First-principles data

compound, space group, method, remark, bulk over shear modulus, longitudinal sound speed [km/s], transverse sound speed [km/s], mean sound speed [km/s], Debye temperature [K], minimum lattice thermal conductivity [W/(m K)]
ordered CaSe0.75S0.25, P2/c, r2SCAN+rVV10, -, 1.44, 5.50, 3.30, 3.65, 372, 0.79
As3SnZn2, Cc, r2SCAN+rVV10, "metallic, and in good metals electrons carry most of the heat", 3.11, 4.10, 1.95, 2.19, 227, 0.54
C4H6ClN3Zn, P21/c, r2SCAN+rVV10, -, 2.65, 4.06, 2.04, 2.28, 307, 0.92
LaMgPt2Zn2, P-3m1, r2SCAN meta-GGA, "metallic, and in good metals electrons carry most of the heat", 2.91, 3.90, 1.90, 2.13, 237, 0.60
AgCa2Cu2, P4/mbm, r2SCAN meta-GGA, "metallic, and in good metals electrons carry most of the heat", 2.80, 3.85, 1.89, 2.13, 228, 0.55
MgO10V4, Pm, r2SCAN+U, -, 1.94, 6.40, 3.54, 3.94, 516, 1.4
FeGd3O6, Cmc21, r2SCAN+U, -, 2.36, 5.47, 2.85, 3.19, 394, 1.1
Na4SnO3, Cc, r2SCAN meta-GGA, -, 1.64, 4.69, 2.72, 3.02, 353, 0.87